First-principles data

1. RbAg$_{3}$Te$_{2}$(111) surface [#12]: DFT (r2SCAN) surface energy γ 0.2 J/m²
2. Pt$_{9}$Ag$_{17}$Al(10$\bar{1}$1) surface [#160]: DFT (r2SCAN) surface energy γ 1.1 J/m²